{"compound": "MoH2Cp2 adsorbed on Mo(321) precovered with 6.6 CO per nm²", "system": "supercell area of 1.67 nm²", "method": "rev-vdW-DF2", "remark": "an adsorbate's ring lies on the surface, and has nearly left its metal", "shortest bond from adsorbate Mo to surface Mo [Å]": 2.76, "d(C_ads–Mo_surf), shortest [Å]": 2.17, "d(H_ads–Mo_surf), shortest [Å]": 1.96, "longest C-C bond length in the adsorbate [Å]": 1.51, "longest Mo-C bond length in the adsorbate [Å]": 2.39, "longest Mo-H bond length in the adsorbate [Å]": 2.03}